Within HSE06@PBE, monoclinic BaGa2As2 in P21/c (-4.5% biaxial strain in the (010) plane) is found to have a calculated energy band gap of 1.5 eV.